Calculated properties

| compound | symmetry | functional | result |
|---|---|---|---|
| orthorhombic Sr₂Pt₂Ga | Immm | DFT-r2SCAN | EFG V_zz (Pt) -30.2 ×10²¹ V/m²; η of the EFG at Pt 0.81 |
| rhombohedral Li₆Ir₂Ga | R3̄m | DFT-r2SCAN | EFG V_zz (Ir) -7.16 ×10²¹ V/m²; η of the EFG at Ir 0.00 |
| orthorhombic Ac₂Pd₂Au | Cmmm | DFT-r2SCAN | EFG V_zz (Au) -29.0 ×10²¹ V/m²; η of the EFG at Au 0.06; magnitude of C_Q(Au) 384 MHz; highest NQR transition frequency for Au 192 MHz |
| trigonal NaBaIrF₆ | P312 | DFT-r2SCAN | EFG V_zz (Ir) 0.117 ×10²¹ V/m²; η of the EFG at Ir 0.00; magnitude of C_Q(Ir) 2.30 MHz; highest NQR transition frequency for Ir 1.15 MHz |
| monoclinic Sr₂PtAu | P2₁/m | DFT-r2SCAN | EFG V_zz (Pt) 11.7 ×10²¹ V/m²; η of the EFG at Pt 0.38; EFG V_zz (Au) 18.3 ×10²¹ V/m²; η of the EFG at Au 0.58; magnitude of C_Q(Au) 242 MHz; highest NQR transition frequency for Au 128 MHz |
| cubic Sr₃Ir₄Sn₁₃ | Pm3̄n | DFT-r2SCAN | EFG V_zz (Ir) 5.99 ×10²¹ V/m²; η of the EFG at Ir 0.00 |
| hexagonal La₃Ni₂PtSn₃ | P6̄2m | DFT-r2SCAN | EFG V_zz (Pt) 5.16 ×10²¹ V/m²; η of the EFG at Pt 0.00 |
| BaPtCu | P-6m2 | DFT-r2SCAN | EFG V_zz (Pt) 21.7 ×10²¹ V/m²; η of the EFG at Pt 0.00 |
| CaMg2Pt | Cmcm | DFT-r2SCAN | EFG V_zz (Pt) -7.09 ×10²¹ V/m²; η of the EFG at Pt 0.73 |
| tetragonal Cs₃Hg₂Cl₂F₅ | I4/mmm | r2SCAN+rVV10 | EFG V_zz (Hg) -14.0 ×10²¹ V/m²; η of the EFG at Hg 0.00; magnitude of C_Q(Hg) 131 MHz; highest NQR transition frequency for Hg 65.7 MHz |
| CaIrPdSn2 | P4/nmm | DFT-r2SCAN | EFG V_zz (Ir) -1.89 ×10²¹ V/m²; η of the EFG at Ir 0.00 |
| hexagonal La₇Ir₃ | P6₃mc | DFT-r2SCAN | EFG V_zz (Ir) -23.9 ×10²¹ V/m²; η of the EFG at Ir 0.89; magnitude of C_Q(Ir) 471 MHz; highest NQR transition frequency for Ir 265 MHz |